1. Al1 C1 Nb1 Ti1 in P-3m1, vanadium-for-Nb substitution, doped with 25% vanadium: PBE N(E) within ~0.4 eV of EF 0.380 states/eV per atom
2. C1 Ge4 Sn5 in Imm2: PBE N(E) within ~0.4 eV of EF 0.096 states/eV per atom
3. ordered Zr0.5Ti0.5Si2 in Amm2, neutral vacant Si site (Vac_Si) (site 2 of 4), calculated in a cell of 30 atoms: PBEsol N(E) within ~0.4 eV of EF 0.294 states/eV per atom
4. Mg1 Si1 Te3 in R3m, Ge-for-Si substitution (Ge_Si), 1-in-7 replacement: LDA N(E) within ~0.4 eV of EF 0.546 states/eV per atom
5. Ir2 O8 Ti1 W1 in Immm, neutral H at an interstitial site (H_i), calculated in a cell of 24 atoms: PBEsol N(E) within ~0.4 eV of EF 0.286 states/eV per atom
6. Cu2NF in P-4m2, neutral N vacancy, 32-atom cell: PBEsol N(E) within ~0.4 eV of EF 0.360 states/eV per atom
7. Be24 Hf1 Mn1 in C2/m: SCAN N(E) within ~0.4 eV of EF 0.174 states/eV per atom, near-EF spin polarization -2.78 %, max. atomic spin moment ms 3.195 Bohr magnetons
8. Sn3CuO4 in P4mm, Ga substituting for Cu, 1 in 4: rVV10 N(E) within ~0.4 eV of EF 0.123 states/eV per atom
9. 4H-NbSe2: PBEsol (remark: doubtful) N(E) within ~0.4 eV of EF 0.693 states/eV per atom
10. PtPd3Ni2Si3 in Amm2: r2SCAN N(E) within ~0.4 eV of EF 0.216 states/eV per atom
11. SnPt3S2Se6 in P3m1: optB88-vdW N(E) within ~0.4 eV of EF 0.147 states/eV per atom
12. N3 Ta1 W2 in R32, Bi-for-Ta substitution (Bi_Ta), biaxial ε∥ = +2% on (0001), doping level 1/4: r2SCAN N(E) within ~0.4 eV of EF 0.421 states/eV per atom
13. La1 Si4 Sr1 in P2/c: PBEsol N(E) within ~0.4 eV of EF 0.375 states/eV per atom
14. N6 Nb1 Ta5 in P-62m: r2SCAN N(E) within ~0.4 eV of EF 0.092 states/eV per atom
15. Pt3 S1 Se7 Ti1 in Pm, neutral vacant Se site (Vac_Se) (site 1 of 7), calculated in a cell of 24 atoms: PBE+D3(BJ) N(E) within ~0.4 eV of EF 0.300 states/eV per atom
16. Cd3SnS4 in Cmmm, As substituting for S (next to 4 Cd and 2 Sn), 25% As: PBEsol (remark: doubtful: the average over energy may be far from the value at the Fermi level itself, and can even change the other way) N(E) within ~0.4 eV of EF 0.181 states/eV per atom